Calculated properties

Calculations on O* + HI* → I* + OH* on Mo(111) with optB88-vdW//rev-vdW-DF2 (remark: not checked against measurements) yield a reaction energy relative to isolated adsorbed species, without coadsorbate interactions of -1.88 eV. With r2SCAN+rVV10//rev-vdW-DF2, we obtain for SiF$_{3}$I* → SiF$_{3}$* + I* on the Si-terminated NbSi$_{2}$(10-12) surface (remark: not checked against measurements) a reaction energy relative to isolated adsorbed species, without coadsorbate interactions of -1.37 eV. Calculations on the surface reaction ScBr$_{2}$* + H* ⟶ ScBr* + HBr* on the Al/Sc-terminated Al$_{3}$Sc(111) slab with rev-vdW-DF2 (remark: this method puts whole depositions too far uphill) yield a reaction energy relative to isolated adsorbed species, without coadsorbate interactions of 2.73 eV. Calculations on the reaction N-H* + RuCpEt(CO)2 → N-Ru(C5H5)(CO)2* + C2H6 (RuCpEt(CO)2 = dicarbonyl(cyclopentadienyl)(ethyl)ruthenium) on NH$_{2}$/NH-terminated amorphous Si$_{3}$N$_{4}$ (4.3 NH$_{2}$/nm², 4.3 NH/nm²) (1.16 nm² periodic slab model) with optB88-vdW//r2SCAN+rVV10 (remark: not checked against measurements; its edge-sharing tetrahedra may be unusually reactive; one patch of a glass that a learned potential made; the slab has a lower form) yield an energy change of reaction from isolated reactants to adsorbed products of 0.27 eV, an overall reaction energy, separated reactants to separated products of 0.68 eV, a reaction energy from the separated reactants to the separated products, with the surface annealed of 0.37 eV and a by-product desorption energy of 0.41 eV. With r2SCAN+rVV10, we obtain for the reaction O-H* + O-SiH2(NHtBu)* → (O)2SiH2* + tBuNH2 (later ligand exchange; following O-H* + SiH2(NHtBu)2 → O-SiH2(NHtBu)* + tBuNH2; the grafted Si is bonded to one O of the surface) on a-InGaZnO$_{4}$ with 6.9 OH/nm² (1.16 nm² simulation cell) (remark: not checked against measurements; one patch of a glass that a learned potential made) a reaction energy to the separated products at the best site found of 0.24 eV. With r2SCAN+rVV10, we obtain for the etch step *HfBr2 + HBr(g) → *HfBr2-Br + H (on 1 O) (HBr splitting its H-Br bond; once the site has reacted with 2 HBr) on bare amorphous HfO2 (1.19 nm² cell) (remark: not checked against measurements; one patch of a glass that a learned potential made; other bonds change too; the product isn't quite the equation's) a reaction energy from the separated reactants to the product of -1.81 eV. With r2SCAN+rVV10, we obtain for the reaction Sn (adatom) + Si (top layer) → Sn (top layer) + Si (adatom) (an adatom's exchange into the top layer) on clean Si(001)-2×1 at an in-plane strain of +3.0% (2.51 nm² simulation cell) (remark: not checked against measurements) a reaction energy (negative = exothermic) of 0.15 eV. Calculations on cyclo[C(CH$_{3}$)(SiI$_{3}$)CHCHCHCH]* decomposition to adsorbed methylcyclopentadienyl and SiI$_{3}$* over Si-terminated PtSi(011) (indexed with b < a < c) with optB88-vdW//rev-vdW-DF2 (remark: not checked against measurements; a pose with a barely broken bond is lower) yield a reaction energy relative to isolated adsorbed species, without coadsorbate interactions of -0.89 eV. With RPBE//rev-vdW-DF2, we obtain for CH$_{2}$OH* → CH$_{2}$* + OH* on Si-terminated tetragonal MoSi$_{2}$(112) (remark: not checked against measurements) a reaction energy relative to isolated adsorbed species, without coadsorbate interactions of -1.26 eV. With RPBE//rev-vdW-DF2, we obtain for the reaction W((CH3)3CN)(N(CH3)2)2* → W(N(CH3)2)2* + (CH3)3CN* on W(110) (remark: this method puts whole depositions too far uphill) a reaction energy relative to isolated adsorbed species, without coadsorbate interactions of -1.25 eV. With optB88-vdW//r2SCAN+rVV10, we obtain for the reaction Ru(chd)(CO)3 → Ru(chd)(CO)2* + CO* (Ru(chd)(CO)3 = tricarbonyl(1,3-cyclohexadiene)ruthenium) at a full inhibitor layer of trimethoxy(propyl)silane (bound by Si(nPr)(OMe)3 → SiC6H15O3* + ½ H2; 1.9 per nm²) on pristine Ru(0001) (1.57 nm² periodic slab model) (remark: not checked against measurements; the inhibitors move aside, over an unknown barrier) an energy change of reaction from isolated reactants to adsorbed products of -1.80 eV. With rev-vdW-DF2, we obtain for the surface step Rh(CH3)Cl2* + H* → RhCl2* + CH4* on the Al/Rh-terminated (110) face of RhAl (remark: this method puts whole depositions too far uphill) a reaction energy relative to isolated adsorbed species, without coadsorbate interactions of -0.44 eV.